Within DFT-PBEsol, TaNb2 in Cmcm is found to have a wavenumber of the lowest-lying optical phonon at the Brillouin zone centre (negative if imaginary) of 96.77 1/cm.

Within DFT-PBEsol, Zr3AlC (zirconium aluminum carbide) in Pm-3m (on the lattice of Ti3AlC) is found to have a wavenumber of the lowest-lying optical phonon at the Brillouin zone centre (negative if imaginary) of 207.5 1/cm.

Within DFT-PBEsol, the Sc-Cu-Zn compound ScCu4Zn in F-43m is found to have a wavenumber of the lowest-lying optical phonon at the Brillouin zone centre (negative if imaginary) of 95.47 1/cm.

HfTi2Te6 (hafnium titanium telluride) in P-31m was studied in r2SCAN+D3(BJ), where its wavenumber of the lowest-lying optical phonon at the Brillouin zone centre (negative if imaginary) equals 69.03 1/cm.

BeAg2TiS4 (beryllium silver titanium sulfide) in I-42m (-1% uniaxial strain along [100]) was studied in DFT (r2SCAN), where its wavenumber of the lowest-lying optical phonon at the Brillouin zone centre (negative if imaginary) equals 48.19 1/cm.

Within DFT (r2SCAN), Sc2InN3 in P-3m1 (at 8 GPa) is found to have a wavenumber of the lowest-lying optical phonon at the Brillouin zone centre (negative if imaginary) of 136.3 1/cm, an average κL at 300 K of 19.78 W m-1 K-1, a lattice thermal conductivity κ⊥ (normal to c) at 300 K of 22.00 W m-1 K-1, a c-axis κ_lat at 300 K of 15.35 W m-1 K-1 and a directionally averaged lattice thermal conductivity at 300 K without isotope scattering of 19.81 W m-1 K-1.

Within DFT (r2SCAN), PbSiO3 in Pm-3m (-1.5% biaxial strain in the (001) plane) (remark: doubtful: two programs disagree under PBEsol) is found to have a wavenumber of the lowest-lying optical phonon at the Brillouin zone centre (negative if imaginary) of -110.8 1/cm.

Within DFT (r2SCAN), BaCaSnSb2 (barium calcium tin antimonide) in Cmc2_1 is found to have a wavenumber of the lowest-lying optical phonon at the Brillouin zone centre (negative if imaginary) of 35.96 1/cm.

Within hybrid DFT (HSE06), SrNiSi (strontium nickel silicide) in P4/nmm (+0.5% biaxial strain in the (001) plane) is found to have a wavenumber of the lowest-lying optical phonon at the Brillouin zone centre (negative if imaginary) of 74.30 1/cm.

the Hf-Ti-Pt-Bi compound HfTi2Pt4Bi4 in I-42m was studied in PET-MAD-S 1.6 (machine-learned potential), where its wavenumber of the lowest-lying optical phonon at the Brillouin zone centre (negative if imaginary) equals 62.19 1/cm, its average κL at 300 K equals 4.345 W m-1 K-1, its lattice thermal conductivity κ⊥ (normal to c) at 300 K equals 4.313 W m-1 K-1, its c-axis κ_lat at 300 K equals 4.410 W m-1 K-1 and its directionally averaged lattice thermal conductivity at 300 K without isotope scattering equals 4.363 W m-1 K-1.

Ni4InSb in C2/m (on the lattice of Ni4AgSb) was studied in DFT (r2SCAN), where its wavenumber of the lowest-lying optical phonon at the Brillouin zone centre (negative if imaginary) equals 51.31 1/cm.

Within r2SCAN+D3(BJ), CNV2Zr2 in P2/m is found to have a wavenumber of the lowest-lying optical phonon at the Brillouin zone centre (negative if imaginary) of 154.3 1/cm.

Within MACE-MPA-0 (machine-learned potential), AlGa3N3Sb in Amm2 is found to have a wavenumber of the lowest-lying optical phonon at the Brillouin zone centre (negative if imaginary) of 67.15 1/cm.

Within DFT (r2SCAN), As2Ga5P2Sb in R3m (on the lattice of In5P2As2Sb) is found to have a wavenumber of the lowest-lying optical phonon at the Brillouin zone centre (negative if imaginary) of 42.30 1/cm.

LaAgTe (lanthanum silver telluride) in P4/nmm (+1.5% uniaxial strain along [100], other dimensions held) was studied in PET-MAD-S 1.6 (machine-learned potential), where its wavenumber of the lowest-lying optical phonon at the Brillouin zone centre (negative if imaginary) equals 26.36 1/cm.

Within DFT-PBEsol, Fr6H2BrCl3 in Cm (+3% biaxial strain in the (100) plane, other dimensions held) is found to have a wavenumber of the lowest-lying optical phonon at the Brillouin zone centre (negative if imaginary) of 21.44 1/cm, a direction-averaged optical dielectric constant of 2.803 and a static refractive index n(0) averaged over directions of 1.674.

Within DFT-PBEsol, SiSn in P63mc (at 1 GPa) is found to have a wavenumber of the lowest-lying optical phonon at the Brillouin zone centre (negative if imaginary) of 41.57 1/cm, an average κL at 300 K of 56.57 W m-1 K-1, a lattice thermal conductivity κ⊥ (normal to c) at 300 K of 59.37 W m-1 K-1, a c-axis κ_lat at 300 K of 50.96 W m-1 K-1 and a directionally averaged lattice thermal conductivity at 300 K without isotope scattering of 65.71 W m-1 K-1.

the W-Au compound WAu3 in Pmmm (on the lattice of WPt3) was studied in DFT-PBEsol, where its wavenumber of the lowest-lying optical phonon at the Brillouin zone centre (negative if imaginary) equals 66.97 1/cm.

Within DFT (r2SCAN), GeSi4Sn in I-4m2 is found to have a wavenumber of the lowest-lying optical phonon at the Brillouin zone centre (negative if imaginary) of 82.22 1/cm, an average κL at 300 K of 42.23 W m-1 K-1, a lattice thermal conductivity κ⊥ (normal to c) at 300 K of 48.97 W m-1 K-1 and a directionally averaged lattice thermal conductivity at 300 K without isotope scattering of 48.46 W m-1 K-1.

Within DFT-PBEsol, Na2PdO3 (sodium palladium oxide) in C2/m is found to have a wavenumber of the lowest-lying optical phonon at the Brillouin zone centre (negative if imaginary) of 131.1 1/cm, a direction-averaged optical dielectric constant of 6.132 and a static refractive index n(0) averaged over directions of 2.476.

Within DFT-PBEsol, Na2LaBiS4 (sodium lanthanum bismuth sulfide) in P2/m (+0.5% uniaxial strain along [100]) is found to have a wavenumber of the lowest-lying optical phonon at the Brillouin zone centre (negative if imaginary) of 54.33 1/cm, a direction-averaged optical dielectric constant of 6.659 and a static refractive index n(0) averaged over directions of 2.580.

iodine trifluoride (IF3) in Cmc2_1 was studied in r2SCAN+D3(BJ) (remark: doubtful), where its wavenumber of the lowest-lying optical phonon at the Brillouin zone centre (negative if imaginary) equals 47.53 1/cm.

TaNbCo4Al6 in I4/mmm (+1% biaxial strain in the (100) plane, other dimensions held) was studied in PET-OMAD-S (machine-learned potential), where its wavenumber of the lowest-lying optical phonon at the Brillouin zone centre (negative if imaginary) equals 113.7 1/cm.

β-tungsten(VI) oxide in Pbcn (-0.5% uniaxial strain along [100]) was studied in DFT-PBEsol (remark: doubtful: the cells may differ in a second way, such as a distortion that only some of them made, so their differences needn't come from the stated change), where its wavenumber of the lowest-lying optical phonon at the Brillouin zone centre (negative if imaginary) equals 24.35 1/cm.

Within DFT-PBEsol, Lu2RuNi3 in R-3m (-2.4% biaxial strain in the (10-10) plane) is found to have a wavenumber of the lowest-lying optical phonon at the Brillouin zone centre (negative if imaginary) of 107.1 1/cm.

Within DFT (r2SCAN), the Ag-Cu compound AgCu5 in Pmmm is found to have a wavenumber of the lowest-lying optical phonon at the Brillouin zone centre (negative if imaginary) of 80.99 1/cm.

BaOSeZn in P3m1 (on the lattice of BaZnOTe) was studied in DFT (r2SCAN), where its wavenumber of the lowest-lying optical phonon at the Brillouin zone centre (negative if imaginary) equals 64.82 1/cm.

AlIn2PSb2 in P3m1 was studied in PET-OMat-S (machine-learned potential), where its wavenumber of the lowest-lying optical phonon at the Brillouin zone centre (negative if imaginary) equals 31.58 1/cm.

Within DFT-PBEsol, Sr2Au3Ge (strontium gold germanide) in R-3m is found to have a wavenumber of the lowest-lying optical phonon at the Brillouin zone centre (negative if imaginary) of 42.53 1/cm.

Al2SSe2 in C2/m was studied in rev-vdW-DF2, where its wavenumber of the lowest-lying optical phonon at the Brillouin zone centre (negative if imaginary) equals 38.20 1/cm, its average κL at 300 K equals 4.708 W m-1 K-1 and its directionally averaged lattice thermal conductivity at 300 K without isotope scattering equals 4.779 W m-1 K-1.

Y3Sc2Al2N7 in R-3m was studied in DFT (r2SCAN), where its wavenumber of the lowest-lying optical phonon at the Brillouin zone centre (negative if imaginary) equals 75.53 1/cm, its average κL at 300 K equals 4.642 W m-1 K-1, its lattice thermal conductivity κ⊥ (normal to c) at 300 K equals 4.454 W m-1 K-1, its c-axis κ_lat at 300 K equals 5.019 W m-1 K-1 and its directionally averaged lattice thermal conductivity at 300 K without isotope scattering equals 4.643 W m-1 K-1.

B2GaInN4 in R3m was studied in PET-MAD-S 1.6 (machine-learned potential), where its wavenumber of the lowest-lying optical phonon at the Brillouin zone centre (negative if imaginary) equals 72.86 1/cm.